Calculated properties

We ran rVV10 on C₁₃H₁₇F₂N₅O₂Pt (space group P1̄) and found that its bulk elastic modulus is 14 GPa.